Computed values

Pb₂TeSe (R3̄m) by r2SCAN+rVV10 => volumetric mass density 8.17 g cm⁻³, decomposition energy (negative if stable) 8 meV atom⁻¹, cohesive energy of the solid 3.40 eV per atom
strontium mercury chloride (SrHgCl₄) (I4₁/a) by r2SCAN+rVV10 => volumetric mass density 4.39 g cm⁻³, decomposition energy (negative if stable) 18 meV atom⁻¹, cohesive energy of the solid 3.19 eV per atom
W8Os2C9 (R-3m) by r²SCAN => volumetric mass density 16.24 g cm⁻³, cohesive energy of the solid 7.86 eV per atom, electronic DOS g(EF) 0.20 per eV per atom
anti-Ruddlesden-Popper Ca₄Sb₂O by r2SCAN+rVV10 => volumetric mass density 3.95 g cm⁻³, decomposition energy (negative if stable) -84 meV atom⁻¹, cohesive energy of the solid 4.35 eV per atom